Relaxed structures from a DFT study of these cases:
- N on Si's site with added H near the interface of SiO2 on Si0.75Ge0.25(001) strained to Si
- N on Si's site near the interface of SiO2 on Si0.75Ge0.25(001) strained to Si

They can include metastable forms and reference structures, such as a clean host or a free molecule. Learned potentials proposed many of the starting structures, and made any amorphous part.

A periodic cell (Ge20H6NO69Si112, charge -1), relaxed in r2SCAN:
208
Lattice="10.8886 0 0 0 10.8886 0 0.5327 0.1803 30.2467" pbc="T T T"
O 2.848 8.173 0.154
O 8.357 2.687 0.255
Si 4.447 4.105 0.644
Si 1.691 7.079 0.608
Si 3.964 9.298 0.638
Si 1.317 1.26 0.716
Si 7.276 1.547 0.775
Si 9.474 3.754 0.846
Si 7.497 7.354 0.769
Si 9.18 9.088 0.757
Si 2.853 5.394 1.853
Si 5.619 8.181 1.942
Si 2.855 0.012 1.982
Si 8.365 5.5 1.981
Si 0.133 8.179 1.978
Si 5.717 2.753 2.066
Si 8.322 10.828 2.103
Si 0.081 2.581 2.185
Si 4.253 1.375 3.333
Si 1.546 4.039 3.323
Si 4.247 6.752 3.264
Si 7.043 4.126 3.41
Si 9.75 6.772 3.393
Si 1.507 9.523 3.358
Si 6.891 9.521 3.418
Si 9.65 1.249 3.526
Si 2.917 2.729 4.72
Si 2.913 8.141 4.662
Si 8.341 8.155 4.717
Si 8.354 2.727 4.79
Ge 0.195 5.37 4.78
Ge 5.577 5.423 4.751
Ge 5.549 10.882 4.802
Ge 0.159 10.791 4.85
Ge 1.598 6.795 6.148
Ge 1.561 1.36 6.157
Ge 6.978 1.381 6.188
Si 4.24 4.046 6.161
Si 9.715 4.009 6.198
Ge 6.995 6.807 6.155
Si 9.653 9.44 6.201
Si 4.194 9.466 6.151
Si 8.358 5.391 7.525
Si 0.164 8.112 7.536
Si 5.592 8.163 7.535
Si 2.88 10.837 7.541
Si 0.171 2.664 7.587
Si 5.595 2.73 7.56
Si 2.942 5.411 7.564
Si 8.335 10.848 7.556
Si 4.224 1.349 8.87
Si 1.565 4.031 8.891
Si 7.015 4.043 8.909
Si 4.299 6.787 8.941
Si 9.698 6.755 8.887
Si 1.527 9.462 8.9
Si 6.944 9.516 8.906
Si 9.691 1.281 8.958
Si 8.328 8.137 10.208
Si 2.928 2.703 10.271
Si 8.346 2.684 10.295
Ge 5.703 5.419 10.343
Ge 11.062 5.364 10.264
Si 2.921 8.161 10.274
Ge 5.547 10.89 10.29
Ge 11.025 10.733 10.361
Ge 1.573 1.304 11.657
Ge 6.934 1.375 11.724
Si 4.296 4.039 11.669
Si 9.701 4.017 11.679
Ge 1.563 6.778 11.656
Si 9.608 9.32 11.744
Si 4.211 9.523 11.708
Ge 7.124 6.827 11.784
Si 11.073 2.652 13.004
Si 2.981 5.409 13.012
Si 5.644 8.241 13.033
Si 8.222 10.745 13.017
Si 10.852 7.78 13.104
Si 2.828 10.82 13.138
Si 5.622 2.819 13.164
Si 8.676 5.536 13.157
N 10.056 6.393 13.9
Si 9.594 1.268 14.22
Si 1.602 4.023 14.302
Si 4.286 6.895 14.344
Si 1.278 9.354 14.336
Si 4.187 1.422 14.536
Si 7.084 4.275 14.491
Si 6.933 9.488 14.551
Ge 11.026 5.515 15.394
Si 8.347 2.669 15.642
Si 2.823 8.216 15.646
Si 10.798 10.738 15.633
Si 8.363 8.163 15.846
Si 3.02 2.975 15.906
Ge 5.76 5.792 15.873
Ge 5.565 10.933 15.899
O 0.958 0.937 16.291
Si 10.047 3.785 16.766
Si 1.686 6.656 16.916
Si 4.118 4.661 17.035
Si 7.235 1.248 17.14
Si 3.911 9.669 17.093
Si 9.244 9.814 17.134
Si 0.736 2.128 17.368
O 2.283 2.639 17.395
O 2.816 5.593 17.471
Ge 6.88 7.305 17.502
O 8.322 0.176 17.735
H 2.927 10.592 17.726
H 9.597 4.306 18.07
O 0.921 7.248 18.225
O 6.647 2.145 18.372
O 4.866 4.134 18.394
O 9.878 9.087 18.487
Si 5.261 8.603 18.634
O 11.067 1.435 18.724
Si 6.197 3.524 19.08
O 7.454 4.554 19.135
Si 10.538 7.735 19.089
O 9.5 6.487 19.194
Si 7.91 6.116 19.358
O 5.876 9.889 19.488
O 4.675 7.587 19.804
Si 10.838 1.323 20.31
O 5.761 3.183 20.589
O 11.079 8.162 20.566
O 9.261 1.24 20.726
O 0.638 10.833 20.85
O 0.593 2.651 20.942
O 4.603 0.837 21.027
O 7.676 6.39 20.967
Si 5.591 10.451 20.978
O 3.189 3.002 21.265
Si 4.52 7.722 21.41
Si 4.66 2.396 21.457
Si 10.911 9.473 21.495
O 6.992 10.933 21.608
O 1.539 5.011 21.659
Si 8.562 0.261 21.821
Si 1.717 3.388 21.818
O 3 7.316 21.777
O 4.887 9.252 21.826
O 9.323 9.721 21.76
O 5.482 6.732 22.251
Si 6.985 6.16 22.408
Si 2.283 6.113 22.577
O 6.968 4.594 22.858
O 0.754 9.212 22.912
O 5.174 2.574 22.987
O 8.756 0.907 23.289
O 1.465 2.877 23.33
O 3.424 5.272 23.367
O 7.712 6.991 23.601
O 1.287 6.746 23.677
Si 6.194 3.528 23.808
H 1.958 3.267 24.058
Si 0.644 8.159 24.127
O 10.001 7.879 24.492
O 7.206 2.569 24.627
Si 8.083 1.209 24.716
O 5.339 4.385 24.89
Si 3.912 5.13 24.887
Si 8.592 7.265 24.928
O 7.164 10.819 25.161
O 1.39 8.754 25.416
O 2.76 4.196 25.559
O 4.034 6.582 25.571
O 8.796 5.86 25.731
O 9.3 1.46 25.754
O 7.924 8.37 25.917
O 5.411 8.851 25.975
H 2.875 10.663 26.144
Si 6.864 9.57 26.161
O 0.758 2.686 26.405
Si 2.142 9.493 26.638
Si 4.513 7.677 26.664
Si 10.143 2.251 26.875
Si 2.035 3.567 26.857
O 9.36 3.64 27.207
Si 8.983 5.223 27.209
O 3.201 8.412 27.269
O 3.115 2.624 27.6
O 5.283 4.167 27.65
O 1.055 9.984 27.735
O 6.931 10.192 27.661
O 1.625 4.797 27.808
O 5.362 6.852 27.785
O 5.381 1.456 27.972
O 7.59 5.404 28
O 10.181 6.046 27.957
O 10.322 1.208 28.112
Si 4.577 2.829 28.257
Si 6.015 5.464 28.323
Si 6.161 0.243 28.73
Si 0.587 5.535 28.799
Si 11.02 10.787 28.792
O 9.935 9.756 29.425
O 1.398 6.73 29.523
O 5.109 10.203 29.541
H 7.759 7.294 29.579
O 7.232 0.942 29.708
O 4.454 3.119 29.846
O 10.939 4.442 29.851
O 5.802 5.36 29.933
H 2.397 2.405 30.007
O 1 0.356 30.069

A periodic cell (Ge20H6NO69Si112, net moment 1 μB), relaxed in r2SCAN:
208
Lattice="10.8886 0 0 0 10.8886 0 0.5327 0.1803 30.2467" pbc="T T T"
O 2.844 8.177 0.157
O 8.354 2.692 0.257
Si 4.443 4.106 0.64
Si 1.687 7.082 0.604
Si 3.961 9.302 0.636
Si 1.312 1.262 0.714
Si 7.275 1.55 0.771
Si 9.473 3.758 0.845
Si 7.491 7.356 0.767
Si 9.175 9.088 0.754
Si 2.848 5.397 1.85
Si 5.614 8.184 1.94
Si 2.851 0.016 1.98
Si 8.36 5.504 1.98
Si 0.128 8.181 1.976
Si 5.713 2.754 2.062
Si 8.318 10.831 2.1
Si 0.079 2.585 2.183
Si 4.249 1.379 3.331
Si 1.542 4.044 3.32
Si 4.241 6.755 3.26
Si 7.038 4.129 3.405
Si 9.743 6.777 3.392
Si 1.502 9.527 3.353
Si 6.885 9.525 3.413
Si 9.646 1.253 3.522
Si 2.912 2.734 4.717
Ge 5.571 5.426 4.746
Si 2.907 8.145 4.657
Si 8.333 8.161 4.715
Si 8.349 2.731 4.784
Ge 0.189 5.375 4.775
Ge 0.154 10.794 4.845
Ge 5.544 10.885 4.797
Ge 1.591 6.8 6.142
Si 4.188 9.469 6.146
Ge 1.555 1.363 6.152
Ge 6.972 1.385 6.181
Si 9.709 4.014 6.192
Si 4.235 4.051 6.156
Ge 6.984 6.812 6.151
Si 9.645 9.448 6.197
Si 8.35 5.397 7.516
Si 0.155 8.117 7.527
Si 5.58 8.166 7.532
Si 2.874 10.841 7.534
Si 0.166 2.669 7.581
Si 5.589 2.733 7.552
Si 2.933 5.415 7.558
Si 8.329 10.859 7.555
Si 4.218 1.353 8.862
Si 1.561 4.033 8.886
Si 7.008 4.05 8.898
Si 4.282 6.793 8.941
Si 9.692 6.758 8.879
Si 1.514 9.467 8.889
Si 6.939 9.519 8.896
Si 9.683 1.298 8.958
Si 8.324 8.141 10.198
Si 2.925 2.706 10.266
Si 8.343 2.71 10.297
Ge 5.69 5.417 10.331
Ge 11.055 5.367 10.256
Si 2.89 8.161 10.272
Ge 5.542 10.892 10.276
Ge 11.023 10.745 10.351
Ge 1.567 1.313 11.653
Ge 6.926 1.388 11.702
Si 4.29 4.04 11.665
Si 9.701 4.042 11.694
Ge 1.541 6.769 11.67
Si 9.609 9.327 11.727
Si 4.187 9.53 11.681
Ge 7.117 6.824 11.765
Si 11.072 2.662 13.004
Si 2.974 5.403 13.013
Si 5.6 8.215 12.985
Si 8.239 10.774 12.982
Si 10.834 7.794 13.116
Si 2.828 10.829 13.128
Si 5.618 2.814 13.154
Si 8.661 5.562 13.179
N 9.959 6.498 14.021
Si 9.594 1.28 14.222
Si 1.598 4.025 14.312
Si 4.277 6.889 14.342
Si 1.294 9.349 14.323
Si 6.864 9.534 14.436
Si 4.187 1.419 14.532
Si 7.087 4.258 14.482
Ge 11.026 5.525 15.421
Si 2.828 8.216 15.649
Si 10.839 10.761 15.606
Si 8.359 2.675 15.653
Ge 5.758 5.766 15.847
Si 3.021 2.969 15.916
Si 8.164 8.318 15.929
Ge 5.577 10.941 15.908
O 0.989 0.953 16.279
Si 10.059 3.781 16.788
Si 1.71 6.655 16.936
Si 4.135 4.643 17.04
Si 7.263 1.245 17.144
Si 3.928 9.664 17.089
Si 9.345 9.851 17.155
Si 0.753 2.122 17.382
O 2.297 2.64 17.412
O 2.842 5.588 17.469
Ge 6.843 7.224 17.541
O 8.355 0.162 17.722
H 2.965 10.596 17.739
H 9.611 4.287 18.098
O 0.954 7.232 18.254
O 6.669 2.122 18.382
O 4.903 4.124 18.386
O 9.923 9.062 18.474
Si 5.255 8.599 18.648
O 11.071 1.397 18.714
Si 6.22 3.503 19.093
O 7.483 4.53 19.141
Si 10.572 7.719 19.119
O 9.516 6.483 19.191
Si 7.941 6.083 19.388
O 5.887 9.88 19.481
O 4.669 7.579 19.801
Si 10.856 1.313 20.313
O 5.776 3.171 20.595
O 11.09 8.159 20.589
O 9.279 1.235 20.725
O 0.62 2.652 20.905
O 0.657 10.825 20.854
O 4.616 0.83 21.018
O 7.695 6.373 20.979
Si 5.605 10.446 20.979
O 3.205 3 21.256
Si 4.521 7.714 21.415
Si 4.669 2.386 21.464
Si 10.928 9.475 21.522
O 1.55 5.009 21.649
O 7.01 10.924 21.592
Si 8.575 0.263 21.828
Si 1.731 3.387 21.807
O 3.001 7.313 21.776
O 4.899 9.243 21.817
O 9.339 9.723 21.767
O 5.49 6.717 22.233
Si 6.988 6.147 22.423
Si 2.287 6.108 22.581
O 6.968 4.581 22.861
O 0.77 9.213 22.933
O 5.183 2.56 22.991
O 8.755 0.917 23.29
O 1.463 2.863 23.309
O 3.43 5.27 23.366
O 7.704 6.987 23.609
O 1.286 6.74 23.674
Si 6.195 3.518 23.82
H 1.934 3.256 24.052
Si 0.645 8.148 24.142
O 9.995 7.869 24.477
O 7.208 2.564 24.639
Si 8.085 1.204 24.725
O 5.336 4.379 24.891
Si 3.908 5.125 24.893
Si 8.592 7.26 24.936
O 7.169 10.81 25.156
O 1.379 8.73 25.44
O 2.752 4.19 25.552
O 4.03 6.577 25.575
O 8.795 5.854 25.733
O 9.304 1.451 25.759
O 7.93 8.367 25.923
O 5.415 8.843 25.968
H 2.866 10.653 26.131
Si 6.865 9.565 26.161
O 0.756 2.683 26.402
Si 2.143 9.486 26.646
Si 4.516 7.674 26.664
Si 10.145 2.247 26.879
Si 2.032 3.564 26.856
O 9.359 3.635 27.21
Si 8.983 5.218 27.212
O 3.209 8.413 27.275
O 3.114 2.623 27.598
O 5.28 4.168 27.651
O 1.065 9.985 27.748
O 6.927 10.191 27.66
O 1.624 4.796 27.807
O 5.366 6.851 27.785
O 5.38 1.458 27.972
O 7.59 5.399 28.005
O 10.18 6.045 27.957
O 10.326 1.207 28.118
Si 4.574 2.829 28.256
Si 6.015 5.463 28.323
Si 6.159 0.245 28.728
Si 0.587 5.536 28.797
Si 11.019 10.786 28.797
O 9.931 9.753 29.424
O 1.398 6.732 29.521
O 5.108 10.207 29.543
H 7.753 7.292 29.578
O 7.231 0.942 29.708
O 4.448 3.119 29.847
O 10.94 4.446 29.855
O 5.799 5.361 29.935
H 2.388 2.402 29.999
O 0.987 0.352 30.086

A periodic cell (Ge20H6NO69Si112, net moment 1 μB), relaxed in r2SCAN:
208
Lattice="10.8886 0 0 0 10.8886 0 0.5327 0.1803 30.2467" pbc="T T T"
O 2.836 8.21 0.159
O 8.343 2.727 0.262
Si 4.426 4.124 0.635
Si 1.677 7.114 0.599
Si 3.957 9.332 0.64
Si 1.301 1.294 0.713
Si 7.268 1.577 0.766
Si 7.477 7.391 0.778
Si 9.166 9.117 0.761
Si 9.458 3.796 0.853
Si 2.836 5.427 1.848
Si 2.845 0.056 1.979
Si 8.346 5.543 1.995
Si 0.122 8.218 1.975
Si 5.603 8.22 1.956
Si 5.703 2.784 2.059
Si 8.312 10.866 2.103
Si 0.067 2.62 2.187
Si 4.235 1.423 3.336
Si 1.523 4.088 3.326
Si 4.224 6.789 3.267
Si 7.016 4.165 3.411
Si 9.731 6.833 3.397
Si 1.491 9.57 3.355
Si 6.875 9.571 3.421
Si 9.63 1.295 3.53
Si 2.9 2.785 4.724
Si 2.894 8.189 4.663
Si 8.326 8.219 4.731
Ge 5.535 0.047 4.802
Si 8.332 2.775 4.793
Ge 0.173 5.434 4.776
Ge 5.554 5.466 4.757
Ge 0.144 10.84 4.851
Si 4.181 9.518 6.145
Ge 1.538 1.42 6.157
Ge 6.953 1.434 6.199
Si 4.214 4.102 6.179
Si 9.683 4.087 6.186
Ge 1.573 6.854 6.156
Ge 6.976 6.858 6.151
Si 9.631 9.517 6.221
Si 8.323 5.447 7.539
Si 0.135 8.173 7.544
Si 5.582 8.218 7.527
Si 2.869 10.897 7.528
Si 8.32 0.048 7.592
Si 0.149 2.761 7.561
Si 5.575 2.785 7.575
Si 2.913 5.474 7.581
Si 4.203 1.402 8.877
Si 1.529 4.094 8.91
Si 6.975 4.109 8.942
Si 9.669 6.809 8.896
Si 4.286 6.854 8.94
Si 1.502 9.542 8.881
Si 6.939 9.554 8.91
Si 9.656 1.459 8.961
Si 2.902 8.235 10.247
Si 8.309 8.171 10.238
Si 2.903 2.763 10.276
Ge 11.011 5.42 10.293
Ge 5.549 10.938 10.274
Ge 11.023 10.907 10.272
Si 8.329 2.841 10.394
Ge 5.65 5.468 10.375
Ge 1.569 6.817 11.621
Si 9.623 9.514 11.602
Ge 1.544 1.397 11.677
Ge 6.91 1.427 11.727
Si 4.23 4.083 11.714
Si 4.186 9.591 11.678
Ge 7.09 6.849 11.826
Si 9.668 4.21 11.856
Si 11.008 8.164 12.873
Si 11.025 2.721 13.04
Si 5.551 8.232 12.988
Si 8.228 10.791 12.986
Si 2.889 5.441 13.067
Si 2.859 10.913 13.115
Si 5.55 2.797 13.172
Si 8.466 5.609 13.457
Si 9.591 1.283 14.235
Si 1.409 9.434 14.285
Si 1.435 4.134 14.393
Si 4.255 6.884 14.364
Si 6.964 9.39 14.42
Si 4.177 1.41 14.538
Si 6.965 4.141 14.548
N 9.264 6.506 14.835
Si 10.868 10.729 15.553
Si 8.331 2.596 15.707
Ge 10.795 5.515 15.721
Si 8.415 7.878 15.675
Si 2.783 8.162 15.674
Ge 5.58 10.834 15.847
Si 2.951 2.975 15.906
Ge 5.714 5.733 15.872
O 1.012 0.859 16.316
Si 10.007 3.624 16.955
Si 1.693 6.605 17.042
Si 9.417 9.592 16.986
Si 7.266 1.057 17.109
Si 4.121 4.581 17.052
Si 3.955 9.581 17.084
Si 0.759 2.017 17.419
O 2.278 2.604 17.417
O 2.843 5.532 17.523
Ge 6.959 7.158 17.473
O 8.284 10.697 17.493
H 3.056 10.538 17.788
O 4.942 3.922 18.307
H 9.593 3.951 18.331
O 6.768 1.937 18.405
O 1.059 7.18 18.422
O 9.95 8.902 18.378
Si 5.361 8.546 18.593
O 11.114 1.266 18.748
Si 6.26 3.344 19.052
O 7.482 4.422 19.104
O 9.555 6.356 19.177
Si 10.581 7.622 19.157
Si 7.964 5.97 19.354
O 5.933 9.841 19.452
O 4.778 7.502 19.734
Si 10.863 1.241 20.339
O 5.796 3.064 20.561
O 10.986 8.108 20.644
O 9.275 1.177 20.712
O 0.628 2.587 20.917
O 7.721 6.273 20.946
Si 5.608 10.392 20.948
O 0.643 10.758 20.908
O 4.599 0.76 21.005
O 3.219 2.954 21.239
Si 4.556 7.64 21.341
Si 4.677 2.318 21.447
O 1.554 4.952 21.639
Si 10.886 9.427 21.576
O 6.992 10.895 21.592
O 3.028 7.232 21.673
Si 8.554 0.246 21.84
Si 1.746 3.332 21.802
O 4.906 9.171 21.758
O 9.307 9.701 21.839
O 5.51 6.654 22.186
Si 7.004 6.082 22.392
Si 2.312 6.065 22.536
O 6.97 4.523 22.848
O 5.191 2.507 22.974
O 0.756 9.171 22.971
O 8.734 0.95 23.276
O 1.498 2.814 23.309
O 3.454 5.243 23.337
O 1.337 6.713 23.642
O 7.705 6.935 23.581
Si 6.184 3.477 23.815
H 1.951 3.231 24.049
Si 0.649 8.081 24.157
O 10.005 7.759 24.467
Si 8.089 1.204 24.728
O 7.188 2.545 24.668
O 5.321 4.343 24.878
Si 3.912 5.12 24.872
Si 8.575 7.21 24.919
O 7.195 10.794 25.153
O 2.737 4.222 25.548
O 4.059 6.577 25.541
O 1.347 8.65 25.48
O 9.321 1.455 25.746
O 8.742 5.811 25.736
O 7.934 8.346 25.891
O 5.425 8.846 25.961
H 2.834 10.605 26.084
Si 6.881 9.553 26.156
O 0.76 2.703 26.404
Si 4.532 7.666 26.645
Si 2.133 9.447 26.647
Si 10.153 2.248 26.876
Si 2.039 3.58 26.857
O 9.354 3.622 27.226
Si 8.979 5.204 27.219
O 3.222 8.392 27.268
O 3.131 2.633 27.576
O 5.306 4.166 27.649
O 6.939 10.185 27.656
O 1.643 4.796 27.835
O 5.388 6.846 27.761
O 1.082 9.969 27.765
O 10.196 6.044 27.918
O 5.389 1.459 27.969
O 10.341 1.2 28.105
O 7.61 5.398 28.05
Si 4.586 2.834 28.249
Si 6.028 5.466 28.326
Si 6.174 0.248 28.722
Si 0.589 5.556 28.793
Si 11.031 10.786 28.798
O 9.931 9.767 29.427
O 1.39 6.764 29.513
O 5.122 10.217 29.546
H 7.73 7.33 29.59
O 7.243 0.957 29.7
O 4.443 3.132 29.838
O 10.921 4.492 29.864
O 5.779 5.383 29.934
H 2.363 2.436 29.991
O 0.991 0.368 30.087

A periodic cell (Ge20H6NO69Si112, charge +1), relaxed in r2SCAN:
208
Lattice="10.8886 0 0 0 10.8886 0 0.5327 0.1803 30.2467" pbc="T T T"
O 2.844 8.175 0.155
O 8.357 2.69 0.256
Si 4.444 4.102 0.638
Si 1.687 7.08 0.597
Si 3.96 9.3 0.629
Si 1.311 1.258 0.71
Si 9.174 9.082 0.747
Si 7.277 1.548 0.766
Si 9.475 3.756 0.839
Si 7.491 7.351 0.759
Si 2.849 5.395 1.843
Si 5.615 8.181 1.931
Si 2.853 0.014 1.975
Si 8.36 5.501 1.973
Si 0.128 8.178 1.969
Si 5.716 2.751 2.059
Si 8.322 10.827 2.092
Si 0.083 2.585 2.179
Si 4.252 1.374 3.323
Si 1.545 4.042 3.312
Si 4.243 6.752 3.25
Si 1.503 9.524 3.345
Si 7.04 4.126 3.398
Si 9.745 6.774 3.384
Si 6.887 9.522 3.401
Si 9.649 1.249 3.513
Si 2.91 8.142 4.647
Si 2.915 2.73 4.707
Ge 5.572 5.423 4.735
Si 8.333 8.159 4.703
Si 8.353 2.728 4.775
Ge 0.191 5.371 4.765
Ge 0.155 10.791 4.836
Ge 5.547 10.88 4.788
Ge 1.558 1.359 6.139
Si 4.237 4.047 6.144
Ge 1.593 6.795 6.13
Ge 6.985 6.809 6.136
Si 4.192 9.464 6.134
Ge 6.976 1.381 6.169
Si 9.714 4.011 6.181
Si 9.644 9.445 6.184
Si 5.593 2.728 7.54
Si 2.935 5.409 7.546
Si 8.353 5.396 7.5
Si 0.153 8.112 7.51
Si 5.582 8.159 7.522
Si 2.878 10.836 7.52
Si 8.333 10.857 7.543
Si 0.172 2.666 7.57
Si 4.221 1.348 8.847
Si 9.692 1.295 8.947
Si 1.566 4.027 8.876
Si 7.014 4.047 8.878
Si 4.283 6.782 8.929
Si 9.697 6.752 8.864
Si 1.515 9.46 8.865
Si 6.944 9.513 8.879
Ge 11.057 5.361 10.245
Si 2.878 8.146 10.247
Si 8.329 8.139 10.181
Si 2.932 2.701 10.256
Si 8.354 2.716 10.277
Ge 5.695 5.403 10.319
Ge 11.039 10.741 10.337
Ge 5.545 10.884 10.258
Ge 1.572 1.317 11.648
Si 4.165 9.526 11.642
Ge 6.928 1.397 11.665
Si 4.293 4.032 11.661
Si 9.7 4.046 11.688
Ge 1.536 6.763 11.663
Ge 7.125 6.817 11.741
Si 9.626 9.319 11.704
Si 5.556 8.18 12.928
Si 8.28 10.811 12.929
Si 11.079 2.667 13.003
Si 2.971 5.391 13.006
Si 5.63 2.8 13.148
Si 10.829 7.784 13.114
Si 2.829 10.816 13.12
Si 8.664 5.569 13.176
N 9.948 6.504 14.041
Si 9.6 1.294 14.228
Si 1.621 4.003 14.318
Si 4.263 6.884 14.336
Si 1.289 9.342 14.311
Si 6.839 9.559 14.275
Si 4.22 1.376 14.522
Si 7.094 4.256 14.464
Ge 11.034 5.519 15.423
Si 2.825 8.22 15.641
Si 10.839 10.757 15.594
Si 8.375 2.701 15.652
Ge 5.746 5.744 15.819
Si 3.053 2.932 15.933
Ge 5.656 10.9 15.957
Si 7.815 8.621 16.099
O 0.989 0.93 16.291
Si 10.082 3.777 16.806
Si 1.706 6.661 16.931
Si 4.132 4.639 17.046
Si 3.937 9.658 17.077
Si 7.306 1.303 17.174
Si 9.348 9.942 17.207
Si 0.768 2.1 17.4
O 2.317 2.608 17.417
O 2.829 5.579 17.444
Ge 6.774 7.166 17.572
H 3.011 10.635 17.713
O 8.442 0.295 17.808
H 9.621 4.283 18.111
O 0.952 7.237 18.248
O 6.632 2.165 18.37
O 4.895 4.179 18.411
O 9.908 9.047 18.45
O 11.095 1.375 18.73
Si 5.203 8.589 18.687
Si 6.203 3.536 19.114
O 7.477 4.554 19.144
Si 10.578 7.725 19.124
O 9.514 6.494 19.189
Si 7.953 6.091 19.427
O 5.871 9.862 19.487
O 4.613 7.58 19.83
Si 10.87 1.313 20.335
O 5.771 3.187 20.608
O 11.098 8.177 20.581
O 9.292 1.232 20.732
O 0.626 2.665 20.902
O 0.673 10.829 20.88
O 4.631 0.836 21.013
O 7.698 6.386 21.001
Si 5.608 10.446 20.991
O 3.205 2.997 21.266
Si 4.67 2.389 21.481
Si 4.5 7.719 21.454
Si 10.942 9.477 21.544
O 7.024 10.913 21.576
O 1.554 5.015 21.657
Si 8.586 0.262 21.838
Si 1.733 3.393 21.819
O 2.985 7.328 21.824
O 4.9 9.248 21.831
O 9.352 9.723 21.774
O 5.484 6.713 22.235
Si 6.98 6.148 22.449
Si 2.279 6.103 22.612
O 6.967 4.58 22.866
O 0.783 9.193 22.944
O 5.191 2.554 23.002
O 8.752 0.917 23.294
O 1.456 2.862 23.314
O 3.432 5.263 23.377
O 7.686 6.994 23.629
O 1.272 6.72 23.704
Si 6.2 3.515 23.835
H 1.924 3.242 24.066
Si 0.639 8.136 24.163
O 9.982 7.872 24.47
O 7.214 2.562 24.648
Si 8.087 1.198 24.736
O 5.34 4.379 24.899
Si 3.909 5.119 24.907
Si 8.587 7.259 24.952
O 7.17 10.803 25.155
O 1.365 8.719 25.462
O 2.754 4.178 25.555
O 4.028 6.573 25.582
O 8.795 5.848 25.735
O 9.307 1.44 25.766
O 7.933 8.365 25.942
O 5.417 8.838 25.966
H 2.863 10.646 26.119
Si 6.864 9.562 26.167
O 0.756 2.676 26.404
Si 4.518 7.672 26.67
Si 2.144 9.485 26.654
Si 10.146 2.243 26.885
Si 2.031 3.556 26.86
O 9.358 3.629 27.212
Si 8.982 5.211 27.215
O 3.213 8.414 27.281
O 3.111 2.616 27.604
O 5.272 4.17 27.654
O 6.926 10.191 27.662
O 1.625 4.793 27.806
O 5.369 6.852 27.79
O 1.076 9.992 27.76
O 5.384 1.461 27.97
O 7.589 5.392 28.007
O 10.179 6.041 27.957
O 10.327 1.208 28.127
Si 4.572 2.828 28.258
Si 6.015 5.461 28.325
Si 6.158 0.246 28.726
Si 0.588 5.534 28.793
Si 11.018 10.784 28.802
O 9.929 9.745 29.419
O 1.397 6.732 29.516
O 5.104 10.209 29.541
H 7.752 7.287 29.571
O 7.23 0.939 29.709
O 4.447 3.113 29.85
O 10.946 4.446 29.855
O 5.801 5.358 29.938
H 2.384 2.389 29.985
O 0.973 0.344 30.104
